crystal	symmetry	system	theory	result
Ga₃NPAs	P3m1, no. 156	germanium on the phosphorus site, 1-in-4 replacement	PET-MAD-S 1.6 (machine-learned potential)	substitution energy 1.93 eV
ordered W₀.₅Mo₀.₅N(101̄0)	P3̄m1, no. 164	7.3 Å thick film	DFT-r2SCAN	surface energy 2.17 J/m²